DFT results

Calculations on an O atom (in C13H17HfO; bonded to C and Hf) of reacted Hf(MeCp)2Me(OMe) (split into C13H17HfO (on O) and CH3 (on Cu)) on clean (111)-oriented Cu$_{2}$O surface (surface concentration Γ = 0.81 nm⁻²) with HSE06 ΔSCF on r2SCAN+rVV10 geometries (remark: not checked against measurements; another termination may be more stable; the surface is metastable, as it has a lower form; includes a rearrangement of the slab; other products may be lower; less sure, as electrons probably drifted into a level that the hole pulls down) yield a core-level O 1s binding-energy shift (relative to O bonded to C and Hf in gaseous Hf(MeCp)2Me(OMe)) of -0.01 eV.
With PBEsol ΔSCF on r2SCAN+rVV10 geometries, we obtain for an O atom (bonded to C, and to Hf of the surface) of intact adsorbed HCOOH on hydroxylated monoclinic HfO$_{2}$(001) surface (7.6 bridging OH/nm²) (surface concentration Γ = 0.95 nm⁻²) (remark: its lab check passed, but had no case like this; at best metastable, as a reacted form is lower) a binding energy E$_{b}$ of the oxygen 1s level with respect to the vacuum level of the surface without adsorbates (calibrated to one measured line) of 538.20 eV and an O 1s core-level shift with respect to the substrate line of 2.80 eV.
With r2SCAN ΔSCF on r2SCAN+rVV10 geometries, we obtain for an F atom (bonded to Nb; F-Nb 1.89 Å; one of 4 alike) of intact adsorbed NbF5 on clean Cu(111) surface (surface concentration Γ = 1.14 nm⁻²) (remark: not checked against measurements) a ΔE$_{B}$(F 1s) + Φ(adsorbate-free surface), relative to the average over 5 F bonded to Nb in gaseous NbF$_{5}$ of -3.47 eV, an initial-state part of the F 1s shift (relative to F bonded to Nb in gaseous NbF5, a mean over 5 such atoms, after adding the adsorbate-free surface's work function) of -0.50 eV and a final-state (screening) part of the F 1s shift (relative to F bonded to Nb in gaseous NbF5, a mean over 5 such atoms, after adding the adsorbate-free surface's work function) of -2.97 eV.
Calculations on HBr on Ge(110) terminated by one H atom per surface Ge atom (molecularly adsorbed at 0.74 per nm²) with r2SCAN+rVV10 yield a shortest nonbonded H···H distance between adsorbate and surface of 1.77 Å and a largest Br-H bond length change, adsorbed minus free molecule of 0.014 Å.
Calculations on the etch step (*O)SiF3 + Cl2(g) → *OCl + SiClF3(g) (Cl2 breaking the last Si-O back bond; once the site has reacted with 3 HF) on bare α-quartz SiO2(0001), closed by siloxane bridges (1.44 nm² cell) with RPBE//r2SCAN+rVV10 (remark: r2SCAN+rVV10 missed its lab check on barriers; a lower path may exist) yield an activation barrier relative to the adsorbed reactants of 2.63 eV, an E$_{TS}$ (relative to separated reactants) of 2.71 eV, an activation energy of the reverse reaction starting from the adsorbed products of 1.54 eV and a max(E$_{later}$ − E$_{earlier}$) over all pairs of states on the reaction pathway, desorption included of 2.71 eV.
Calculations on Ta$_{\mathrm{Mg}}$ in ZnMgSe$_{2}$ (space group P$\bar{4}$m2) (alloy with an ordered atomic arrangement) with HSE06 yield a FWHM at 300 K of the luminescence from electron capture by a centre of charge +2 of 0.32 eV.
Calculations on adsorbed CHCHCCHCHCC on Al-terminated NiAl(100) with rev-vdW-DF2 yield a smallest bond length between C of the adsorbate and Al of the surface of 1.96 Å and a longest C–C bond in the adsorbed species of 1.45 Å.
Calculations on an In atom (bonded to 5 O; 3.38 Å from the defect) at an O vacancy with one H 2.5 Å away (charge -1; as H on metal; the missing O was bonded to 1 In and 3 Zn; the metals nearest to the vacant site are In at 1.6 Å, Zn at 1.8 Å, Zn at 1.8 Å, Zn at 2.1 Å and In at 3.4 Å) in amorphous indium-zinc oxide (1:2 In:Zn) with r²SCAN (remark: not checked against measurements; a learned potential made the glass; it may ionize in a larger cell; metals trap two of the electrons, and in HSE06 such forms are almost never as stable as charge +1; without the cell's charged background, about 0.2 eV higher per unit of positive charge; with the core hole its sign may differ) yield an initial-state In 1s core-level binding energy shift relative to the In average in the defect-free film of 0.24 eV and an In 1s binding energy shift without final-state effects, relative to the same atom in the absence of the defect of 0.09 eV.